First-principles data

- non-crystalline In–Ga–Zn oxide with [In]:[Ga]:[Zn] = 1:3:6, O atom (bonded to 1 In, 1 Ga and 1 Zn; to 1 In, 2 Ga and 1 Zn without the defect; 3.02 Å from the defect) at interstitial H (charge +1; as a hydroxyl; nearest metals Zn at 2.4 Å, Zn at 2.4 Å, Zn at 2.5 Å, Ga at 2.6 Å and Zn at 2.6 Å): LAK on r2SCAN geometries (remark: such values missed their lab check; a learned potential made the glass) electric quadrupole coupling constant C_Q of the O-17 nucleus 3.80 MHz